Simulation summary

When atomic O adsorbed on aminated monoclinic HfO2(001), with 3.8 bridging NH2 and 3.8 bridging OH per nm² (θ = 0.95 nm⁻²) is calculated with r2SCAN+rVV10 (remark: the surface is metastable, as it has a lower form; at best metastable, as a reacted form is lower in r2SCAN+rVV10; a bond of the surface opens), the shortest adsorbate–surface O–Hf distance is 2.07 angstrom and the shortest adsorbate–surface O–N distance is 1.43 angstrom.